Computed values

With rSCAN, we obtain for a neutral silicon vacancy defect (next to 3 Mo, 5 Si and 2 W) in ordered W₀.₅Mo₀.₅Si₂ [P2₁/m, No. 11] (24-atom cell, μi = μi(pure element)) (remark: doubtful: it includes the strain energy of another functional's geometry) an energy of formation of 3.0 eV.
With r2SCAN, we obtain for a neutral H interstitial in MnSe2 [Pa-3] (24-atom cell, Se-rich) (remark: not the ground state; doubtful: it includes the strain energy of another functional's geometry) an energy of formation of 1.2 eV.
Calculations on a neutral barium self-interstitial in barium zirconium tin oxide (Ba₂ZrSnO₆) [P4/mmm, No. 123] (30-atom cell, μi = μi(pure element)) with PBE (remark: doubtful) yield an energy of formation of 8.8 eV.
With PBEsol, we obtain for a neutral hydrogen vacancy defect in lithium hydride (LiH) [R-3m, No. 166] (54-atom supercell at -2.4% equibiaxial strain parallel to (111), H-rich growth conditions) an energy of formation of 1.5 eV.
Calculations on a neutral aluminum vacancy defect (next to 4 As) in ordered Al₀.₅Ga₀.₅P₀.₂₅As₀.₇₅ [Pm, No. 6] (32-atom cell, μi = μi(pure element)) with SevenNet-0 (machine-learned potential) yield an energy of formation of 2.5 eV.
Calculations on a neutral Al-on-P antisite (next to 4 Al) in Al2GaP3 [P3m1] (24-atom cell, from the pure elements) with PBEsol+D3(BJ) (remark: doubtful: it includes the strain energy of another functional's geometry) yield an energy of formation of 3.9 eV.
With WC, we obtain for a neutral nitrogen vacancy defect (next to 1 Ge and 2 Si) in ordered Ge₀.₅Si₂.₅N₄ [I-4, No. 82] (28-atom cell, μi = μi(pure element)) (remark: doubtful: it includes the strain energy of another functional's geometry) an energy of formation of 4.4 eV.
Calculations on a neutral niobium vacancy defect in NbWAl₆ intermetallic [P4/mmm, No. 123] (32-atom cell, μi = μi(pure element)) with MS2 (remark: doubtful: it includes the strain energy of another functional's geometry) yield an energy of formation of 2.4 eV.
With PBE, we obtain for the neutral nitrogen interstitial in gold phosphide (Au₂P₃) [C2/m, No. 12] (30-atom cell, Au-rich growth conditions) (remark: doubtful: it includes the strain energy of another functional's geometry) an energy of formation of 2.0 eV.
With MS2, we obtain for a neutral tin vacancy defect (site 2 of 2) in tin oxide (SnO₂) [Cmmm, No. 65] (24-atom supercell at -2.4% equibiaxial strain parallel to (110), O-rich growth conditions) (remark: doubtful: it includes the strain energy of another functional's geometry) an energy of formation of 6.5 eV.
With WC, we obtain for a neutral antimony vacancy defect (site 1 of 2) in ordered AlP₀.₆Sb₀.₄ [R3m, No. 160] (40-atom cell, μi = μi(pure element)) (remark: doubtful: it includes the strain energy of another functional's geometry) an energy of formation of 2.8 eV.
Calculations on a neutral molybdenum vacancy defect (site 1 of 3) in ordered W₀.₂₅Mo₀.₇₅Se₀.₂₅Te₁.₇₅ [P3m1, No. 156] (36-atom cell, μi = μi(pure element)) with optB86b-vdW (remark: doubtful: it includes the strain energy of another functional's geometry) yield an energy of formation of 3.5 eV.
With optB86b-vdW, we obtain for a neutral nitrogen vacancy defect in wurtzite BN (48-atom cell, B-rich growth conditions) (remark: doubtful: it includes the strain energy of another functional's geometry) an energy of formation of 5.4 eV.
With r2SCAN, we obtain for a neutral nickel self-interstitial in lanthanum nickel silicide (LaNiSi) [I4₁md, No. 109] (30-atom cell, μi = μi(pure element)) (remark: doubtful: it includes the strain energy of another functional's geometry) an energy of formation of 0.4 eV.
With r2SCAN+D3(BJ), we obtain for a neutral bromine self-interstitial in CdCl2-type CdBr₂ (36-atom cell, Br-rich growth conditions) (remark: doubtful: it includes the strain energy of another functional's geometry) an energy of formation of 1.7 eV.
Calculations on a neutral oxygen self-interstitial in yttrium lutetium tantalum oxide (YLuTa₂O₈) [C2, No. 5] (24-atom cell, μi = μi(pure element)) with SevenNet-0 (machine-learned potential) yield an energy of formation of 1.9 eV.
With AM05, we obtain for a neutral tantalum vacancy defect in hafnium tantalum niobium nitride (HfTaNbN₃) [P2₁/m, No. 11] (24-atom cell, μi = μi(pure element)) (remark: doubtful: it includes the strain energy of another functional's geometry) an energy of formation of 0.6 eV.
Calculations on a neutral O vacancy (site 2 of 6) in HfZr3O8 [Pmm2] (24-atom cell, from the pure elements) with MACE-MPA-0 (machine-learned potential) yield an energy of formation of 5.7 eV.
Calculations on a neutral magnesium vacancy defect in ordered Mg₀.₅Zn₀.₅O [Pmc2₁, No. 26] (32-atom cell, μi = μi(pure element)) with r2SCAN yield an energy of formation of 8.9 eV.
With PBEsol, we obtain for a neutral Ge vacancy (next to 1 Ge and 3 Sn) in Sn3Ge3Si4 [Cm] (30-atom cell, from the pure elements) (remark: doubtful: it includes the strain energy of another functional's geometry) an energy of formation of 1.6 eV.
Calculations on a neutral N vacancy (site 1 of 4) in YInSc4N6 [Cmmm] (24-atom cell, from the pure elements) with SevenNet-l3i5 (machine-learned potential) yield an energy of formation of 1.8 eV.
Calculations on a neutral nitrogen self-interstitial in N8 Si1 Ti5 [I-4, No. 82] (28-atom cell, μi = μi(pure element)) with PBEsol (remark: doubtful: it includes the strain energy of another functional's geometry) yield an energy of formation of 1.6 eV.
Calculations on a neutral molybdenum-on-tungsten antisite defect in ordered W₀.₅Mo₀.₅N [P6₃/mmc, No. 194] ((0001) biaxial strain ε = +0.75% (indexed on the ordered crystal's axes), 32 atoms per cell, elemental reference states) with AM05 (remark: doubtful: it includes the strain energy of another functional's geometry) yield an energy of formation of -0.6 eV.
With SevenNet-l3i5+D3(BJ) (machine-learned potential), we obtain for a neutral tellurium vacancy defect (6-fold site) in ordered Sb₂Se₁.₅Te₁.₅ [P-1, No. 2] (30-atom cell, μi = μi(pure element)) an energy of formation of 1.1 eV.